{"compound": "Ti(OMe)4 adsorbed on α-quartz SiO2(0001) with 9.7 geminal silanols per nm²", "system": "coverage 0.70 × 10¹⁴ cm⁻², molecular state", "method": "r²SCAN+rVV10", "total Bader charge summed over the adsorbate atoms, net of nuclear charge [e]": 0.03, "adsorption-induced vacuum level shift [eV]": -0.42}
{"compound": "Ru(C6H6)(chd) adsorbed on Ru(0001) precovered with 7.5 O per nm²", "system": "1.59 nm² cell, chd: 1,3-cyclohexadiene", "method": "rev-vdW-DF2", "q_Bader(ads) [e]": 0.25, "change in surface work function after adsorption [eV]": -1.59, "harmonic ν_max of the adsorbate [cm^-1]": 3084}
{"compound": "Rh(C2H4)2Cp adsorbed on Rh(111) precovered with 12.7 H per nm²", "system": "slab cell with a surface area of 1.57 nm²", "method": "rev-vdW-DF2", "q_Bader(ads) [e]": 0.17, "change in surface work function after adsorption [eV]": -1.07, "harmonic ν_max of the adsorbate [cm^-1]": 3117}
{"compound": "Ir(211) with adsorbed SiHF", "method": "rev-vdW-DF2", "remark": "some starts fell apart, so it may be short-lived", "q_Bader(ads) [e]": 0.66, "adsorption-induced work function shift Δφ for a surface area of 1.09 nm² per adsorbate [eV]": 0.29, "harmonic ν_max of the adsorbate [cm^-1]": 2108}
{"compound": "SiMe3Cl adsorbed on TiN(111), with a full layer of NH in the places of the next N", "system": "coverage 1.08 per nm², intact", "method": "r²SCAN+rVV10", "remark": "an idealized termination", "total Bader charge summed over the adsorbate atoms, net of nuclear charge [e]": -0.01, "Φ(with adsorbate) − Φ(without adsorbate) [eV]": -0.15}
{"compound": "CH3C(CH2)NC adsorbed on Ni/Si-terminated NiSi(111)", "method": "rev-vdW-DF2", "remark": "the surface itself rearranges", "q_Bader(ads) [e]": -2.49, "adsorption-induced work function shift Δφ for a surface area of 1.16 nm² per adsorbate [eV]": -0.47, "harmonic ν_max of the adsorbate [cm^-1]": 3022}
{"compound": "SiH4 adsorbed on fluorinated monoclinic HfO2(-111), with 18.3 F per nm²", "system": "coverage 0.76 per nm², intact", "method": "r²SCAN+rVV10", "remark": "the surface is metastable, as it has a lower form", "total Bader charge summed over the adsorbate atoms, net of nuclear charge [e]": 0.07, "adsorption-induced vacuum level shift [eV]": -0.33}
{"compound": "SiF3 on Si-precovered Mo(321) (16.2 Si/nm²)", "system": "slab cell with a surface area of 1.11 nm²", "method": "rev-vdW-DF2", "q_Bader(ads) [e]": -0.24, "change in surface work function after adsorption [eV]": 0.33, "harmonic ν_max of the adsorbate [cm^-1]": 896}
{"compound": "HNMe2 adsorbed on bare NiAl(110)", "system": "coverage 1.08 × 10¹⁴ cm⁻², molecular state", "method": "r²SCAN+rVV10", "total Bader charge summed over the adsorbate atoms, net of nuclear charge [e]": -0.08, "Φ(with adsorbate) − Φ(without adsorbate) [eV]": -1.23}
{"compound": "SiH3 adsorbed on the bare (111) facet of Cu", "system": "coverage 1.14 × 10¹⁴ cm⁻², molecular state", "method": "r²SCAN+rVV10", "total Bader charge summed over the adsorbate atoms, net of nuclear charge [e]": -0.03, "Φ(with adsorbate) − Φ(without adsorbate) [eV]": -0.16, "adsorbate spin magnetic moment from Hirshfeld partitioning (absolute value) [Bohr magnetons]": 0.00}
{"compound": "cyclo[C(CH2CH3)(SiCl2)CHCHCHCH] on Ru/Si-terminated CsCl-type RuSi(110)", "method": "rev-vdW-DF2", "q_Bader(ads) [e]": -0.27, "adsorption-induced work function shift Δφ for a surface area of 1.7 nm² per adsorbate [eV]": -0.45, "harmonic ν_max of the adsorbate [cm^-1]": 3096}
{"compound": "CH3CCC adsorbed on the Co/Si-terminated CoSi2(110) surface", "method": "rev-vdW-DF2", "q_Bader(ads) [e]": -1.60, "adsorption-induced work function shift Δφ for a surface area of 1.21 nm² per adsorbate [eV]": -0.24, "harmonic ν_max of the adsorbate [cm^-1]": 3018}